Simulation summary

Within DFT (PBE), ReMn3 (Pm-3n) is found to have a density of 11.69 g/cm³, an energy above competing phases of 89 meV/atom, a cohesive energy of 4.82 eV/atom and a states at Fermi level of 1.05 per eV per atom. Experimentally, LaNiO3 (R-3c) has a density of 7.212 g/cm³ (perovskite, from unit-cell volume). LaNiO3 (R-3c) was studied in r²SCAN+U, where its density equals 7.16 g/cm³, its energy above competing phases equals -41 meV/atom and its states at Fermi level equals 0.13 per eV per atom. Within DFT (r2SCAN), Tl4Ca3O9 (C2/m) is found to have a density of 8.05 g/cm³, an energy above competing phases of 8 meV/atom and a cohesive energy of 4.20 eV/atom. As measured, Fe2TiO4 (ulvöspinel, Fd-3m) has a density of 4.771 g/cm³ (calculated from X-ray cell). Fe2TiO4 (C2/m) was studied in r²SCAN+U, where its density equals 4.64 g/cm³ and its energy above competing phases equals 89 meV/atom.